DFT results

1. cubic AlFeRhTi (space group F4̄3m): r2SCAN meta-GGA closest Fe–Al contact distance 2.57 angstrom, closest Ti–Fe contact distance 2.57 angstrom, closest Ti–Rh contact distance 2.57 angstrom
2. tetragonal AlCo₆Ti (space group P4/mmm): r2SCAN meta-GGA closest Co–Al contact distance 2.51 angstrom, closest Co–Co contact distance 2.51 angstrom, closest Ti–Co contact distance 2.55 angstrom
3. GdInI (space group P-3m1): r2SCAN+rVV10 closest In–In contact distance 2.77 angstrom, closest Gd–In contact distance 3.10 angstrom, closest Gd–I contact distance 3.21 angstrom
4. tetragonal FeRu₂Zr₃ (space group P4/mmm): r2SCAN meta-GGA closest Zr–Fe contact distance 2.78 angstrom, closest Zr–Ru contact distance 2.81 angstrom
5. Fr2NaLuCl6 (space group Fm-3m): r2SCAN+rVV10 closest Lu–Cl contact distance 2.57 angstrom, closest Na–Cl contact distance 2.73 angstrom, closest Fr–Cl contact distance 3.75 angstrom
6. monoclinic AuBa₈Ni₂ (space group C2/m): r2SCAN meta-GGA closest Ba–Ni contact distance 2.99 angstrom, closest Ba–Au contact distance 3.18 angstrom
7. tetragonal ordered Mg₀.₅Zn₀.₅Mn₂S₄ (space group I4̄m2): r2SCAN meta-GGA closest Mn–S contact distance 2.34 angstrom, closest Zn–S contact distance 2.35 angstrom, closest Mg–S contact distance 2.41 angstrom
8. Mg2NbRh4In (space group P4/mmm): r2SCAN meta-GGA closest Mg–Rh contact distance 2.68 angstrom, closest Nb–Rh contact distance 2.68 angstrom, closest Rh–In contact distance 2.75 angstrom
9. monoclinic C₇H₅ClO₂Ru (space group P2₁/c): r2SCAN+rVV10 closest H–C contact distance 1.08 angstrom, closest C–O contact distance 1.15 angstrom, closest Ru–C contact distance 1.87 angstrom, closest Ru–Cl contact distance 2.42 angstrom
10. Ba3Lu2UO9 (space group P-3m1): r2SCAN meta-GGA closest U–O contact distance 2.08 angstrom, closest Lu–O contact distance 2.13 angstrom, closest Ba–O contact distance 2.90 angstrom
11. tetragonal LaPd₆Zn (space group P4/mmm): r2SCAN meta-GGA closest Pd–Pd contact distance 2.70 angstrom, closest Pd–Zn contact distance 2.70 angstrom, closest La–Pd contact distance 2.95 angstrom
12. C5H8N6O (space group P-1): r2SCAN+rVV10 closest H–O contact distance 0.97 angstrom, closest H–N contact distance 1.01 angstrom, closest C–H contact distance 1.08 angstrom, closest C–N contact distance 1.31 angstrom